Computed values

[r²SCAN+rVV10] Eu2I3Br (P3m1): sizes of spin moments (with spin-orbit coupling, Eu) = 6.89 μB, net spin moment (with spin-orbit coupling) = 13.96 μB per formula unit
[r²SCAN+rVV10] Re2BrCl8 (C2/m): sizes of spin moments (with spin-orbit coupling, Re) = 0.73 μB